Computed values

dielectric-dependent PBE0 predicts that a film of a-Hf2P2O9 on GaSb (remark: a learned potential made the glass; this method failed its lab check) has a theoretical insulator band gap of 8.320 eV.
r2SCAN gives ReSi on a CdTe (001) substrate a specific interfacial energy of 1.61 J m-2.
r2SCAN with HSE06 band edges gives PdZn on a Cd2SeTe (001) substrate (remark: this method failed its lab check) a Schottky barrier to the conduction band of -0.08 eV and a Schottky barrier to the valence band of 1.18 eV.
r2SCAN with HSE06 band edges predicts that AuGa on an AlGaAs2 (001) substrate (remark: this method failed its lab check) has a Schottky barrier to the conduction band of 1.06 eV and a Schottky barrier to the valence band of 0.68 eV.
r2SCAN+rVV10 with HSE06 band edges gives Im-3m K(100) on Cmcm Ta3N5(110) (remark: this method failed a lab check: a barrier's change between two metals on one substrate) a Schottky barrier to the conduction band of 0.20 eV and a Schottky barrier to the valence band of 2.04 eV.
r2SCAN gives the GaW/a-HfSiO4 interface (remark: a learned potential made the glass; this method failed a lab check: effective work function on HfO₂) an effective work function of 4.251 eV.
r2SCAN+rVV10 predicts that CrBr3 (0001)/hexagonal BN (0001) has an ideal work of separation of 0.27 J m-2, a shortest distance across the interface of 3.46 Å and a potential step due to the interface dipole of 0.17 eV.
r2SCAN with HSE06 band edges gives the Nb3Tl/a-ZrO2 interface (remark: a learned potential made the glass; doubtful) a Schottky barrier to the valence band of 3.909 eV.
r2SCAN+rVV10 with HSE06 band edges predicts that MgSe (100) covered by Hf5Te4 (110) (remark: this method failed a lab check: a barrier's change between two metals on one substrate) has a Schottky barrier to the conduction band of 0.07 eV and a Schottky barrier to the valence band of 2.46 eV.
HSE06 with r2SCAN's spin-orbit shift predicts that monolayer PtSeS stacked on monolayer MoSe2 has a theoretical band gap E_g of MoSe2 of 1.795 eV and a theoretical band gap E_g of PtSeS of 2.111 eV.
r2SCAN+rVV10 predicts that FeF2 (101)/TiO2 (100) (P4_2/mnm) has an ideal work of separation of 1.71 J m-2, a shortest distance across the interface of 1.94 Å and a potential step due to the interface dipole of -1.22 eV.
r2SCAN+rVV10 predicts that HfB12 (111)/BeO (10-10) has a shortest distance across the interface of 1.60 Å and a potential step due to the interface dipole of 2.58 eV.
r2SCAN+rVV10 with HSE06 band edges predicts that the K2S (110)/Ca2Al2O5 (010) heterojunction has a band offset VBM(K2S) − VBM(Ca2Al2O5) of 0.85 eV and a band offset CBM(K2S) − CBM(Ca2Al2O5) of -1.09 eV.
r2SCAN gives As in place of Si at the interface of CoSi(001) on Si(001) (0.67×10¹⁴ per cm²) (remark: a nearly equal site gives another shift; the contact is strongly strained; the reference site may not be converged; an idealized interface; this method failed its lab check) a segregation energy relative to bulk silicon of -0.74 eV and an E_seg (relative to bulk CoSi) of -2.03 eV.
r2SCAN gives V2H on a Si (110) substrate a specific interfacial energy of 0.64 J m-2.
r2SCAN+rVV10 predicts that P63/mmc SrCuAs(10-12) on Pnma BeAl2O4(100) has an ideal work of separation of 2.20 J m-2, a shortest distance across the interface of 2.35 Å and a potential step due to the interface dipole of 0.14 eV.